Computed values

Task: estimate the GGA-PBEsol result for diffusion of the interstitial B along the Σ5 (210)[001] symmetric tilt grain boundary in fluorite NiSi2 (remark: not checked against measurements; a path might leave an antisite behind).
Answer: migration barrier (along [001]) 1.71 eV and migration barrier (along [1-20]) 1.71 eV

Q: What does r²SCAN give for vacancy-mediated bismuth diffusion in Ta2C [P-3m1] (on Ta's site, paired with a vacancy of Ta) (remark: not checked against measurements; activation energies built on it missed their lab check)?
A: The migration barrier (within the (001) plane) is 5.62 eV, the upper bound on the migration barrier (in all three dimensions) is 7.77 eV and the top of the highest hop in which the guest moves (above the lowest guest-vacancy pair) is 5.62 eV.

Task: estimate the r²SCAN result for tantalum diffusing interstitially in W2C [P-31m] (remark: not checked against measurements).
Answer: migration barrier (along [001]) 1.86 eV, migration barrier (in all three dimensions) 1.99 eV, solution energy at the highest saddle (against bulk Ta) 7.13 eV, energy of the true interstitial above the lowest form, where it takes a host atom's site 0.84 eV and migration barrier as a true interstitial, never resting on a host atom's site 1.16 eV

Q: What does GGA-PBEsol give for diffusion of the pair of substitutional Cu and a vacancy on Rh sites along the Σ3 (112)[1-10] symmetric tilt grain boundary in CsCl-type RhAl (remark: not checked against measurements; a path might leave an antisite behind)?
A: The migration barrier (along [11-1]) is 3.60 eV, the migration barrier in the easiest direction minus the bulk's is -0.08 eV and the migration barrier in the easiest direction minus the bulk's, plus the segregation energy is -0.91 eV.

Task: estimate the r²SCAN result for vacancy-mediated silicon diffusion in ScAl [Pm-3m] (starting from Si on Sc's site and a vacancy of Sc, whose lowest pair has Si moved to Al's site) (remark: not checked against measurements; the whole cell distorts, so it may depend on the cell's size; activation energies built on it missed their lab check).
Answer: migration barrier (in all three dimensions) 1.39 eV and top of the highest hop in which the guest moves (above the lowest guest-vacancy pair) 1.39 eV

Task: estimate the HSE result for potassium diffusing interstitially in hafnon (HfSiO4) (path: the lowest for long-range travel along one line, charge +1) (remark: not checked against measurements).
Answer: migration barrier 0.03 eV, migration volume (positive if pressure raises the barrier) 0.7 Å³, slope of the migration barrier with tensile biaxial strain in the (001) plane -19 meV/%, slope of the migration barrier with tensile strain under uniaxial stress along [100] (minimum over orientations) -11 meV/% and slope of the migration barrier with tensile strain under uniaxial stress along [100] (maximum over orientations) -7 meV/%

Task: estimate the r²SCAN result for vacancy-mediated nickel diffusion in IrAl [Pm-3m] (on Ir's site, paired with a vacancy of Ir) (remark: not checked against measurements; the ideal crystal is unstable in this method; an upper bound; activation energies built on it missed their lab check).
Answer: migration barrier (in all three dimensions) 4.70 eV and top of the highest hop in which the guest moves (above the lowest guest-vacancy pair) 2.53 eV

Q: What does optB86b-vdW on r²SCAN geometries give for chromium diffusing interstitially in Nb2N [P-31m] (remark: not checked against measurements)?
A: The migration barrier (within the (001) plane) is 0.77 eV, the migration barrier (in all three dimensions) is 1.02 eV, the solution energy at the highest saddle (against bulk Cr) is 5.91 eV, the energy of the true interstitial above the lowest form, where it takes a host atom's site is 0.06 eV and the migration barrier as a true interstitial, never resting on a host atom's site is 0.71 eV.